Simulation summary

## monoclinic BNa<sub>3</sub>S<sub>3</sub> (C2/c, No. 15)
r2SCAN results
density: 2.04 g/cm³
energy above competing phases: -64 meV/atom
cohesive energy: 3.74 eV/atom

## L12 Mn3Sb (Pm-3m)
r2SCAN results
density: 7.31 g/cm³
energy above competing phases: 57 meV/atom
cohesive energy: 3.13 eV/atom
states at Fermi level: 0.75 per eV per atom

## monoclinic Li<sub>2</sub>Se<sub>3</sub>Sn<sub>2</sub> (C2/m, No. 12)
r2SCAN results
density: 4.68 g/cm³
energy above competing phases: 47 meV/atom
cohesive energy: 3.29 eV/atom

## orthorhombic Mo<sub>5</sub>PtTa<sub>6</sub> (Immm, No. 71)
r2SCAN results
density: 14.68 g/cm³
energy above competing phases: -28 meV/atom
cohesive energy: 7.11 eV/atom
states at Fermi level: 0.45 per eV per atom

## orthorhombic NTiZr (Cmmm, No. 65)
r2SCAN results
density: 5.98 g/cm³
cohesive energy: 6.44 eV/atom
states at Fermi level: 0.488 per eV per atom

## hexagonal Al<sub>2</sub>CaP<sub>2</sub> (P6<sub>3</sub>/mmc, No. 194)
r2SCAN results
density: 2.43 g/cm³
energy above competing phases: 26 meV/atom
cohesive energy: 4.11 eV/atom

## orthorhombic BBaBiO<sub>4</sub> (Pnma, No. 62)
r2SCAN+rVV10 results
density: 6.63 g/cm³
energy above competing phases: -14 meV/atom
cohesive energy: 5.66 eV/atom

## orthorhombic NaO<sub>4</sub>V<sub>2</sub> (Pmmn, No. 59)
r2SCAN+U results
density: 3.76 g/cm³
energy above competing phases: 35 meV/atom

## rhombohedral CCs<sub>3</sub>FO<sub>3</sub> (R-3c, No. 167)
r2SCAN results
density: 4.39 g/cm³
energy above competing phases: 12 meV/atom
cohesive energy: 4.50 eV/atom

## rhombohedral Br<sub>12</sub>Pb<sub>7</sub>Te (R-3, No. 148)
r2SCAN+rVV10 results
density: 5.54 g/cm³
energy above competing phases: 63 meV/atom
cohesive energy: 3.04 eV/atom

## stannite-type CdCu<sub>2</sub>Se<sub>4</sub>Sn
r2SCAN results
density: 5.70 g/cm³
energy above competing phases: 7 meV/atom
cohesive energy: 3.23 eV/atom
states at Fermi level: 0.00 per eV per atom
expt.: density = 5.75 g/cm³ (tetragonal, experimental density)

## monoclinic FeGe<sub>2</sub>MgO<sub>6</sub> (C2/c, No. 15)
r2SCAN+U results
density: 4.76 g/cm³
energy above competing phases: -1 meV/atom

## pašavaite (Pb<sub>2</sub>Pd<sub>3</sub>Te<sub>2</sub>)
r2SCAN results
density: 9.58 g/cm³
cohesive energy: 3.62 eV/atom
states at Fermi level: 0.227 per eV per atom
expt.: density = 10.18 g/cm³ (pašavaite, calculated from X-ray cell)

## orthorhombic CHf<sub>3</sub>Sn (Cmcm, No. 63)
r2SCAN results
density: 12.17 g/cm³
energy above competing phases: -26 meV/atom
cohesive energy: 6.71 eV/atom
states at Fermi level: 0.41 per eV per atom

## NbMo3 (Immm)
r2SCAN results
density: 9.78 g/cm³
energy above competing phases: 2 meV/atom
cohesive energy: 5.92 eV/atom
states at Fermi level: 0.48 per eV per atom

## monoclinic Ge<sub>5</sub>Rh<sub>3</sub>Sc<sub>2</sub> (C2/c, No. 15)
PBEsol results
density: 7.62 g/cm³
energy above competing phases: 83 meV/atom
states at Fermi level: 0.48 per eV per atom

## BSZr<sub>2</sub> MAX phase
r2SCAN results
density: 5.65 g/cm³
energy above competing phases: -49 meV/atom
cohesive energy: 6.51 eV/atom
states at Fermi level: 0.40 per eV per atom

## defect chalcopyrite Ga<sub>2</sub>Se<sub>4</sub>Zn
r2SCAN+rVV10 results
density: 5.21 g/cm³
energy above competing phases: -28 meV/atom
cohesive energy: 3.41 eV/atom
expt.: density = 5.21 g/cm³ (defect chalcopyrite, structure type marked uncertain)

## V12O29 (Pm)
r2SCAN+U results
density: 3.38 g/cm³
energy above competing phases: 24 meV/atom
states at Fermi level: 0.08 per eV per atom

## hexagonal Bi<sub>2</sub>Hf<sub>6</sub>Ni (P-62m, No. 189)
r2SCAN results
density: 13.39 g/cm³
energy above competing phases: -56 meV/atom
cohesive energy: 5.57 eV/atom
states at Fermi level: 0.56 per eV per atom

## Ag2CuCoO4 (P2/m)
r2SCAN+U results
density: 7.40 g/cm³
energy above competing phases: 13 meV/atom

## NbFe3Ni12 (Im-3m)
r2SCAN results
density: 8.97 g/cm³
energy above competing phases: 35 meV/atom
cohesive energy: 4.90 eV/atom
states at Fermi level: 0.62 per eV per atom

## tetragonal BiCo<sub>2</sub>O<sub>6</sub> (P4<sub>2</sub>/mnm, No. 136)
r2SCAN results
density: 7.49 g/cm³
energy above competing phases: 120 meV/atom
cohesive energy: 4.19 eV/atom
states at Fermi level: 0.17 per eV per atom

## orthorhombic OsPt<sub>2</sub>Th<sub>3</sub> (Pnma, No. 62)
r2SCAN results
density: 13.93 g/cm³
cohesive energy: 7.21 eV/atom
states at Fermi level: 0.42 per eV per atom

## monoclinic Te<sub>3</sub>Ti (P2<sub>1</sub>/m, No. 11)
r2SCAN+rVV10 results
density: 6.53 g/cm³
energy above competing phases: 42 meV/atom
cohesive energy: 3.66 eV/atom
states at Fermi level: 0.34 per eV per atom

## KNdZnTe3 (Cmcm)
r2SCAN+rVV10 results
density: 5.18 g/cm³
energy above competing phases: 25 meV/atom

## hexagonal BeCu<sub>4</sub>Y (P-6m2, No. 187)
r2SCAN results
density: 6.95 g/cm³
energy above competing phases: 34 meV/atom
cohesive energy: 4.08 eV/atom
states at Fermi level: 0.57 per eV per atom

## monoclinic Cu<sub>2</sub>SeSnTe<sub>3</sub>Zn (Cm, No. 8)
r2SCAN+rVV10 results
density: 5.99 g/cm³
energy above competing phases: 42 meV/atom
cohesive energy: 3.24 eV/atom

## hexagonal IrSn<sub>2</sub>Th<sub>6</sub> (P-62m, No. 189)
r2SCAN results
density: 11.44 g/cm³
energy above competing phases: 13 meV/atom
cohesive energy: 6.04 eV/atom
states at Fermi level: 0.93 per eV per atom

## Ba2IrO5 (Pnma)
r2SCAN results
density: 7.53 g/cm³
energy above competing phases: -19 meV/atom
cohesive energy: 5.24 eV/atom

## forsterite (Mg2SiO4) (Pnma)
r2SCAN results
density: 3.25 g/cm³
energy above competing phases: -27 meV/atom
cohesive energy: 5.85 eV/atom
expt.: density = 3.2 g/cm³ (forsterite, specific gravity)

## tetragonal FeO<sub>6</sub>SbTi (P4<sub>2</sub>nm, No. 102)
r2SCAN+U results
density: 5.44 g/cm³
energy above competing phases: 6 meV/atom